Computed values

| compound | space group | system | functional | remark | lowest optical phonon at the zone centre (negative if imaginary) [cm⁻¹] |
|---|---|---|---|---|---|
| orthorhombic ZrSiGe2 | Pmm2, orthorhombic | - | LDA | - | -75.89 |
| monoclinic ordered Sn0.1Si0.4Ge0.5 | Cm, monoclinic | - | PET-OMAD-S (machine-learned potential) | - | 52.67 |
| orthorhombic Ba2SrZr3O9 | Pmm2, orthorhombic | - | rigid-ion Morse (force field) | doubtful | 69.78 |
| 3C-SiC | F-43m | -1.5% uniaxial strain along [001], other dimensions held | PBE | - | 786.2 |
| orthorhombic AgCo3 | Pmmm, orthorhombic | - | PBEsol | - | 123.6 |
| trigonal ScInGaN3 | P3m1, trigonal | +2.25% axial strain along [1-100] at fixed cross-section | PBE | - | 89.71 |
| rhombohedral InCu3O2 | R-3m, rhombohedral | at a pressure of 5 GPa | PBEsol | - | 68.61 |
| tetragonal NaLaTi2O6 | I-42m, tetragonal | - | SevenNet-0 (machine-learned potential) | - | -103.9 |